First-principles data

At the LAK on r²SCAN geometries level, an In atom (neighbours O at 2.07, 2.13, 2.14, 2.17 and 2.34 Å; nearest metal Ga at 3.28 Å; 5.01 Å from the defect) at an O vacancy (charge +1; the missing O was bonded to 1 In and 3 Zn; nearest metals Zn at 1.9 Å, Zn at 2.1 Å, In at 2.1 Å, Zn at 2.5 Å and Ga at 3.3 Å) in a-InGaZnO₄ (remark: a learned potential made the glass; it may ionize in a larger cell; this form is never the stable one in HSE06) shows a net s spin on the atom (in its PAW sphere) of 0.005 electrons, a net p spin on the atom (in its PAW sphere) of 0.001 electrons and a net d spin on the atom (in its PAW sphere) of 0.000 electrons.